Calculated properties

A Pt interstitial defect in zircon-type ZrSiO4 was studied in DD-RSH-CAM, where its distance from the Pt atom to its nearest neighbour, O (charge +4) equals 1.96 Å, its distance from the Pt atom to its nearest neighbour, O (charge +3) equals 1.96 Å, its distance from the Pt atom to its nearest neighbour, O (charge +2) equals 1.96 Å, its distance from the Pt atom to its nearest neighbour, O (charge +1) equals 2.01 Å, its distance from the Pt atom to its nearest neighbour, O (charge 0) equals 2.00 Å and its distance from the Pt atom to its nearest neighbour, Si (charge -2) equals 2.22 Å.
Within DD-RSH-CAM, Pt incorporated on the Zr sublattice in ordered Hf0.5Zr0.5O2 (#4) (an ordered alloy) (remark: this charge state isn't settled) is found to have a distance from the Pt atom to its nearest neighbour, O (charge +4) of 1.89 Å and a displacement of the Pt atom from the lattice site (charge +4) of 0.33 Å.